compound	space group	functional	O K-edge linear dichroism [Mb]	Bethe-Salpeter exciton binding energy Eb of the first O 1s absorption peak [eV]
rhombohedral MgAl3NOF12	R3m	BSE on r2SCAN	15.39	8.5
(BF3)3(OF2)2	C2	BSE on r2SCAN	23.09	8.8
monoclinic K4Hf2(O2)F10	C2/m	BSE on r2SCAN	17.84	6.8
triclinic Bi2OF4	P-1	BSE on r2SCAN	2.60	0.6
CO2	Pa-3	BSE on r2SCAN	0.00	6.0
rhombohedral Li3(O2)F	R-3c	BSE on r2SCAN	17.20	6.5
(NO2)SbF6	Cmmm	BSE on r2SCAN	11.52	8.2
hexagonal Na2O2 (disodium peroxide)	P63/mmc	BSE on r2SCAN	16.24	4.7
Ag2Zr(PO4)2	P-3	BSE on r2SCAN	0.76	1.4